Calculated properties

Within r2SCAN+rVV10, the reaction Sn-O-H* + SiH(NMe2)3 → Sn-O-SiH(NMe2)2* + HNMe2 (next cycle's ligand exchange; following O-H* + SnCl4 → O-SnCl3* + HCl and then O-SnCl3* + H2O → O-SnCl2(OH)* + HCl and then O-SnCl2(OH)* + H2O → O-SnCl(OH)2* + HCl and then O-SnCl(OH)2* + H2O → O-Sn(OH)3* + HCl; the grafted Sn is bonded to one O and one OH of the surface) on (101) surface of α-cristobalite SiO$_{2}$ with 4.9 Q³ silanols per nm² (simulation cell of area 1.63 nm²) (remark: the starting surface has a lower form) is found to have a highest occupied orbital energy E$_{HOMO}$ of the reacted slab (vacuum level at zero, any gaseous product desorbed) of -5.55 eV, a vacuum-aligned lowest empty level of the slab after reaction and purge of any gaseous product of -1.53 eV and a net change over the step in the simulation cell's out-of-plane dipole (positive outwards, initial surface to final surface, any gas-phase product removed) of 0.65 e Å.